First-principles data

We ran r2SCAN+rVV10 on trigonal CuNiSbZn2 (No. 156) and found that its formation energy per atom is -0.03 eV/atom. We ran DFT (r2SCAN) on Hf4O5 (I4/m) and found that its formation energy per atom is -2.67 eV/atom.